First-principles data

[PBE] CdHgSTe in P3m1, no. 156 (remark: doubtful: it includes the strain energy of another functional's geometry): E_f = -0.3 eV per atom